Calculated properties

formula, space group, case, theory, result, experiment
ZrSi2O6, C2/c, -, a fit to the RPA's screening (on r2SCAN's bands), range-separation parameter μ 1.37 Å⁻¹, -
KLaCu2As2, P-3m1, -, DFT-r2SCAN, mean atomic volume 23 Å³ per atom, -
anti-Ruddlesden-Popper Sr4Sb2O, I4/mmm, (001) surface, DFT-r2SCAN, specific surface energy 0.4 J m-2, -
ErPbH, P-6m2, -, r2SCAN+rVV10, mean atomic volume 19 Å³ per atom, -
Mg2NbN3, C2/c, -, DFT-r2SCAN, formation enthalpy -1.2 eV per atom, -
Ca3LaCr2Ti2O12, P1, -, r2SCAN+U, bulk modulus 190 GPa, -
(40-1) Bi3Se2S2 surface, C2/m, -, r2SCAN+rVV10, specific surface energy 0.3 J m-2, -
beryllium tungstate, P2/c, -, DFT-r2SCAN, mean atomic volume 10 Å³ per atom, -
MgAl2SiN4, Pmn21, (120) surface, r2SCAN+rVV10, specific surface energy 2.4 J m-2, -
pyrochlore Lu2V2O7, -, transition: Curie, "HSE06 fit to orders, Monte Carlo", TC from Jij fitted to HSE06 energies of spin configurations 36 K, Curie temperature 72.5 K (pyrochlore)
ZrMn6GaSn5, P-6m2, -, DFT-r2SCAN, mean atomic volume 18 Å³ per atom, -
(201) CoSn surface, P213, no spin, DFT-PBEsol, vacuum work function 4.5 eV, -
Hf3SiO8, P-43m, -, DFT-HSE06, calculated minimum direct band gap 6.07 eV; calculated band-gap energy (incl. SOC) 6.03 eV, -
Ti2Sn3, Cmce, -, "PBEsol+DMFT at 600 K with a fixed double counting, paramagnetic", "gap in the paramagnetic DMFT spectral function 0.0 eV; mass renormalisation factor within DMFT 1.19; linear specific-heat coefficient γ (DMFT, per f.u.) 7.5 mJ/(mol K²); largest DMFT instantaneous local moment m_inst along the spin quantisation axis 1.68 μ_B; largest long-lived local moment along one axis in paramagnetic DMFT 0.19 μ_B", -
orthorhombic silicon diarsenide, -, -, DFT-HSE06, calculated minimum direct band gap 1.63 eV, -
MoAlGe, P3212, -, DFT-r2SCAN, G-modulus 121 GPa; E 296 GPa, -